Computed values

Mg2ZrTiIr2Zn2 in P-4m2 by GGA-PBEsol (remark: without LO-TO splitting) => maximum zone-center phonon frequency (no LO-TO splitting) 320 cm^-1
Si13C in Imm2 by MACE-MPA-0 (machine-learned potential) (remark: without LO-TO splitting) => maximum zone-center phonon frequency (no LO-TO splitting) 519 cm^-1
Fe3Co3Ni2 in Immm by GGA-PBEsol (remark: without LO-TO splitting) => maximum zone-center phonon frequency (no LO-TO splitting) 315 cm^-1
CuMoO4 in Cmcm by GGA-PBEsol (remark: without LO-TO splitting) => maximum zone-center phonon frequency (no LO-TO splitting) 939 cm^-1
K5CuP2 in R-3m by GGA-PBEsol (remark: without LO-TO splitting) => maximum zone-center phonon frequency (no LO-TO splitting) 337 cm^-1
BaSrTi2O6 in Pmm2 by r²SCAN (remark: without LO-TO splitting) => maximum zone-center phonon frequency (no LO-TO splitting) 780 cm^-1
RaPdCl6 in R-3m by PET-MAD-S 1.6 (machine-learned potential) (remark: without LO-TO splitting) => maximum zone-center phonon frequency (no LO-TO splitting) 302 cm^-1
Pt6NiBi in P4/mmm by GGA-PBEsol (remark: without LO-TO splitting) => maximum zone-center phonon frequency (no LO-TO splitting) 196 cm^-1
La3In2Ga in P-3m1 by GGA-PBEsol (remark: without LO-TO splitting) => maximum zone-center phonon frequency (no LO-TO splitting) 145 cm^-1
MnFe3Co in I4mm by PET-OMat-S (machine-learned potential) (remark: without LO-TO splitting) => maximum zone-center phonon frequency (no LO-TO splitting) 285 cm^-1
LiNiGa6 in P4/mmm by MACE-MPA-0 (machine-learned potential) (remark: without LO-TO splitting) => maximum zone-center phonon frequency (no LO-TO splitting) 240 cm^-1
CoGaO3 in P63/mmc by MACE-MPA-0 (machine-learned potential) (remark: without LO-TO splitting) => maximum zone-center phonon frequency (no LO-TO splitting) 608 cm^-1
HgInGa4Te8 in P-42m by PET-MAD-S 1.6 (machine-learned potential) (remark: without LO-TO splitting) => maximum zone-center phonon frequency (no LO-TO splitting) 223 cm^-1
C10H14FeN4O12 in P-1, 8 GPa by r2SCAN+rVV10 (remark: without LO-TO splitting) => maximum zone-center phonon frequency (no LO-TO splitting) 3563 cm^-1
Zr3Pt3Ge2Si in P-62m by MACE-MPA-0 (machine-learned potential) (remark: without LO-TO splitting) => maximum zone-center phonon frequency (no LO-TO splitting) 272 cm^-1
BaScPd2Sb2 in P-3m1 by MACE-MPA-0 (machine-learned potential) (remark: without LO-TO splitting) => maximum zone-center phonon frequency (no LO-TO splitting) 163 cm^-1
Sr2Mg2ZnGa3Si4 in Cm by GGA-PBEsol (remark: without LO-TO splitting) => maximum zone-center phonon frequency (no LO-TO splitting) 284 cm^-1
Ir8Ni3 in C2/m by PET-OMat-S (machine-learned potential) (remark: without LO-TO splitting) => maximum zone-center phonon frequency (no LO-TO splitting) 212 cm^-1
ErPt2Zn3 in P6/mmm by PET-OMat-S (machine-learned potential) (remark: without LO-TO splitting) => maximum zone-center phonon frequency (no LO-TO splitting) 254 cm^-1
MgCdS2 in P3m1, on the lattice of MgZnS2 by GGA-PBEsol (remark: without LO-TO splitting) => maximum zone-center phonon frequency (no LO-TO splitting) 412 cm^-1
WC in Fm-3m by BLYP (remark: without LO-TO splitting) => maximum zone-center phonon frequency (no LO-TO splitting) 327 cm^-1
NiCu6 in R-3 by PET-OMat-S (machine-learned potential) (remark: without LO-TO splitting) => maximum zone-center phonon frequency (no LO-TO splitting) 240 cm^-1
C5H5BrClN in Pca2_1, 0.5 GPa by r2SCAN+D3(BJ) (remark: without LO-TO splitting) => maximum zone-center phonon frequency (no LO-TO splitting) 3236 cm^-1
MoVGaC in P-3m1 by PET-OMat-S (machine-learned potential) (remark: without LO-TO splitting) => maximum zone-center phonon frequency (no LO-TO splitting) 664 cm^-1